Computed values

Pb2Cd2SnTe5 (space group R3m), -1.5% biaxial strain in the (0001) plane by GGA-PBEsol -> volume per atom 29.8 Å³/atom